Computed values

Compound, Symmetry, System, Theory, WF [eV]
1T-silicon ditelluride, P-3m1, (10-10) slab, r2SCAN+D4, 4.79
Hf2C, P-3m1, (0001) surface, DFT (r2SCAN), 4.71
cubic IrMo3, Pm-3n, (321) slab, DFT (PBEsol), 4.39
cubic Mo3Sc, Fm-3m, (110) slab, DFT (r2SCAN), 4.18
orthorhombic NiSc2Ge6, Cmmm, "(130) slab, spin polarization neglected", DFT (r2SCAN), 4.67
orthorhombic Be2V3Si, Cmcm, (113) slab, DFT (r2SCAN), 4.82
tetragonal W3Ge, P4/nmm, (001) slab, DFT (r2SCAN), 4.51
orthorhombic ZrGeSi, Fdd2, (010) slab, DFT (r2SCAN), 3.43
orthorhombic Au7Hf2Y, Pmmn, (100) slab, DFT (r2SCAN), 4.38
orthorhombic Sn2NF, Pccm, (010) slab, r2SCAN+rVV10, 4.45
Ti14W4B4C17, R-3m, (0001) surface, DFT (r2SCAN), 6.51
A15 Mo3Ge, Pm-3n, (111) surface, DFT (r2SCAN), 4.14
Fe2MnSn, P4/mmm, (221) surface, DFT (r2SCAN), 4.23
ScZr2Ni2, R-3, "(10-10) surface, no spin", DFT (r2SCAN), 3.73
hexagonal GaNi3Mn2, P6_3/mmc, (0001) slab, DFT (r2SCAN), 4.12
orthorhombic Ta3TiSi2, F222, (011) slab, DFT (r2SCAN), 3.85
monoclinic Sc3C2, C2/m, (10-1) slab, DFT (r2SCAN), 3.08
hexagonal MoTiN2, P6_3/mmc, (10-10) slab, DFT (r2SCAN), 3.68
hexagonal AlAuTi, P6_3/mmc, (10-12) slab, DFT (r2SCAN), 4.24
tetragonal AlGa2Zr, P4/mmm, (111) slab, DFT (r2SCAN), 4.29
hexagonal MoY6Sb2, P-62m, (10-10) slab, DFT (r2SCAN), 3.11
NiB, Cmcm, "(010) surface, no spin", RPBE, 4.84
monoclinic Ti5HfN5, C2/m, (010) slab, DFT (r2SCAN), 2.69
tetragonal GaNi2Si2, I4/mmm, "(112) slab, spin polarization neglected", DFT (r2SCAN), 4.43